Computed values

Compound	Symmetry	Case	Functional	Remark	Result
RbLiCd3O4	Cm, No. 8	neutral Li-on-Cd antisite defect (site 3 of 3), 27-atom cell	hybrid DFT (HSE06)	-	calculated widest gap in the density of states around EF 1.417 eV; calculated highest occupied to lowest unoccupied eigenvalue gap 0.829 eV; net spin magnetization integrated over the cell 1 Bohr magnetons; maximum site-projected spin moment 0.624 Bohr magnetons
ScAu5	P-62m, No. 189	Ga incorporated on the Au sublattice (next to 10 Au and 2 Sc), 1 in 30	hybrid DFT (HSE06)	doubtful: it includes the strain energy of another functional's geometry	energy of substitution -0.40 eV
HfZr2TiN4	C2/m	(010) surface, 6.3 Å film	DFT (r2SCAN)	-	average distance from each atom to its closest neighbor 2.092 Å; slab thickness between the outermost nuclei 4.653 Å; smallest interatomic separation 1.976 Å
Sr2OsO6	P-3, No. 147	neutral O vacancy, 27-atom cell, from the pure elements	MS2	doubtful: it includes the strain energy of another functional's geometry	E_form 1.32 eV
ScZrCu4Ga2	P-6m2	(11-20) surface, 4.2 Å film	BEEF-vdW	-	DOS near EF (about ±0.2 eV) 0.658 states/eV per atom
CaRh2GeP	I4mm, No. 107	-	rVV10	-	DOS near EF (about ±0.2 eV) 0.531 states/eV per atom
Na2Te3Mo3O16	C2, No. 5	neutral Li interstitial, 24-atom cell	PBEsol+DMFT	-	largest persistent d-electron local moment in the paramagnet 0.710 Bohr magnetons; instantaneous d-shell moment (maximum over sites) 1.636 Bohr magnetons
Co2Pt2NiAl	C2/m, No. 12	(010) surface, 7.4 Å film	hybrid DFT (HSE06)	-	calculated band gap Eg 0.00 eV
CsCuCdSe2	C2/m, No. 12	neutral Cu vacancy, 30-atom cell	hybrid DFT (HSE06)	-	calculated widest gap in the density of states around EF 2.405 eV; calculated highest occupied to lowest unoccupied eigenvalue gap 0.000 eV; net spin magnetization integrated over the cell 1 Bohr magnetons; maximum site-projected spin moment 0.148 Bohr magnetons
Sr2NbSbO7	Cm, No. 8	-	DFT (r2SCAN)	-	E_f -2.78 eV per atom
Ag2ZnBr4	P-42m, No. 111	-	DSH	-	calculated band gap Eg 4.46 eV
BeP2	C2/c, No. 15	(001) surface, 7.5 Å film	DFT-PBEsol	-	surface energy per unit area 1.46 J m⁻²